{"formula": "NiAs-type chromium(II) selenide", "case": "+3.6% shear strain between [1-100] and [0001]", "xc": "PBEsol", "remark": "not the ground state", "magnetization M [Bohr magnetons per atom]": 2.0}
{"formula": "W2Mo2S7Se", "case": "sheet, +0.5% biaxial strain in its plane", "xc": "PBE", "remark": "doubtful", "electron affinity χ [eV]": 4.1}
{"formula": "Mo2WTaAs4", "sg": "Pmm2", "case": "on the lattice of TaWMo2P4", "xc": "PBE", "theoretical energy gap [eV]": 0.0}
{"formula": "Al5As4Sb", "sg": "R3m", "xc": "PBE", "atomic volume [Å3/atom]": 25}
{"formula": "NiPdTe4", "sg": "P2/m", "case": "+2.25% shear strain between [010] and [100]", "xc": "PBE+D3(BJ)", "theoretical energy gap [eV]": 0.0}
{"formula": "Ru2Hf3", "sg": "P6_3/m", "xc": "PET-MAD-S 1.6 (machine-learned potential)", "atomic volume [Å3/atom]": 19}
{"formula": "Nb3Hf5N8", "sg": "P2/m", "xc": "PBE", "DOS within ~0.4 eV of EF [states/eV per atom]": 0.319}
{"formula": "ScLiSe2", "sg": "Pna2_1", "case": "on the lattice of LiInSe2", "xc": "PBEsol", "electron band mass [m_0]": 2.68}
{"formula": "cubic rubidium zinc fluoride", "case": "+1.5% biaxial strain in the (111) plane, other dimensions held", "xc": "WC+SOC", "remark": "doubtful", "harmonic average of the effective mass of holes over crystal directions [m_0]": 1.169}
{"formula": "AlPdLi2", "sg": "F-43m", "case": "on the lattice of Li2AgAl", "xc": "PBEsol", "DOS within ~0.2 eV of EF [states/eV per atom]": 0.392, "average Fermi velocity [10⁵ m/s]": 8.132}
{"formula": "Zn2Cl3Br", "sg": "P3m1", "xc": "PBE+D4", "electron band mass [m_0]": 0.35}
{"formula": "LaNiO3", "sg": "R-3c", "xc": "PBE+U", "formation energy [eV per atom]": -2.5}